Calculated properties

Compound & Space group & System & Method & Remark & Ionization potential [eV] \\
\hline
Zn$_5$SSe$_2$Te$_2$(100) & I$\bar{4}$m2, no. 119 & 8.2 Å thin film & HSE06 hybrid DFT & - & 5.7 \\
BaIn$_2$Te$_4$ (barium indium telluride) & P4/nbm, no. 125 & (101) surface plane, 5.4 Å thin film & DFT (PBEsol) & - & 5.1 \\
CdGaSbSe(11$\bar{2}$0) & R3m, no. 160 & 10.8 Å thin film & DFT (PBEsol) & - & 5.0 \\
SnPo(110) & F$\bar{4}$3m, no. 216 & 10.2 Å thin film & HSE12 & doubtful: this k-mesh is coarse for a metal & 5.2 \\
Ba$_2$SrS$_3$ (barium strontium sulfide) & P$\bar{3}$m1, no. 164 & (10$\bar{1}$0) surface plane, 3.8 Å thin film & AM05 & - & 2.9 \\
HfZr$_2$S$_3$Se$_3$ & R3, no. 146 & isolated sheet, number of layers: 1 & HSE06+D3 & doubtful & 6.5 \\
Sc$_4$SbBi$_3$(110) & P2/c, no. 13 & 10.6 Å thin film & TASK & - & 4.0 \\
(001) SrRbCl3 surface & Pnma & slab thickness = 7.6 Å & DFT (PBEsol) & - & 6.7 \\
ilmenite-type ZnSnO3 & R-3 & (10-11) surface, 13.1 Å film & HSE06 hybrid DFT & - & 7.9 \\
AcScTeO$_6$(11$\bar{2}$0) & P312, no. 149 & 8.0 Å thin film & EV93 & - & 6.1 \\
MgCd$_2$S$_2$Te(11$\bar{2}$0) & P3m1, no. 156 & 10.6 Å thin film & PBEsol+D3 & - & 5.2 \\
InGaS2 & P21/m & (010) surface, 11.0 Å film & r²SCAN+D3(BJ)-ATM & - & 4.9 \\
Cs$_2$PdSb$_2$ (cesium palladium antimonide) & Cmcm, no. 63 & (010) surface plane, 7.5 Å thin film & LAK & - & 2.4 \\
Ag$_2$HgGeS$_3$Te(010) & Cm, no. 8 & 8.0 Å thin film & mBEEF & - & 6.3 \\
cobalt(II) pyrovanadate (Co$_2$V$_2$O$_7$) & C2/m, no. 12 & (010) surface plane, 4.2 Å thin film & r2SCAN meta-GGA & - & 5.7 \\
Ga$_3$AlSeTe$_5$(010) & Cm, no. 8 & 6.2 Å thin film & HISS & - & 6.0 \\
MgPb$_3$S$_2$Se$_2$(11$\bar{2}$0) & R3m, no. 160 & 8.2 Å thin film & HSE06 hybrid DFT & - & 5.2 \\
Ag2ClBr & Fmm2 & (010) surface, 5.9 Å film & LAK & - & 6.3 \\
LaFAt$_2$ & R3m, no. 160 & isolated sheet, number of layers: 1 & DFT-LDA & - & 5.9 \\
WSSe & Pnma, no. 62 & isolated sheet, 3 layers thick & rVV10 & - & 5.1 \\
SnPtS$_2$Se$_2$ & Cm, no. 8 & isolated sheet, 2 layers thick & r²SCAN+D3(BJ) & doubtful & 5.4 \\
CdZn$_4$SeTe$_4$(11$\bar{2}$0) & R3m, no. 160 & 6.4 Å thin film & DFT-LDA & - & 5.5 \\
MgHg2S3 & Cmc21 & (100) surface, 6.1 Å film & N12 & - & 6.0 \\
scheelite-type strontium chromate(VI) & - & (001) surface plane, 12.3 Å thin film & r2SCAN meta-GGA & - & 7.3 \\
SnMoO$_4$ (tin molybdenum oxide) & I4$_1$md, no. 109 & (110) surface plane, 4.7 Å thin film & r2SCAN meta-GGA & not the ground state & 6.9 \\
Cd$_2$Zn$_3$Se$_5$ (cadmium zinc selenide) & I$\bar{4}$m2, no. 119 & (100) surface plane, 8.2 Å thin film & GAM & - & 5.6 \\
RbLiBr$_2$ (rubidium lithium bromide) & Immm, no. 71 & (100) surface plane, 10.7 Å thin film & HSE12s & - & 6.8 \\
ScCuSnSe$_2$Te(110) & Cmcm, no. 63 & 11.3 Å thin film & r²SCAN+SOC & - & 5.2 \\
Pb$_2$HgO$_2$Cl$_2$(010) & C2/m, no. 12 & 5.8 Å thin film & DFT (PBEsol) & - & 5.8 \\
TaOI$_2$ & C2/m, no. 12 & isolated sheet, number of layers: 1 & HISS & - & 5.9 \\
PbAt$_2$ & R$\bar{3}$m, no. 166 & isolated sheet, number of layers: 1 & LAK & - & 6.0 \\
BaZnOS & Pca21 & (100) surface, 9.4 Å film & HSEsol & - & 5.0 \\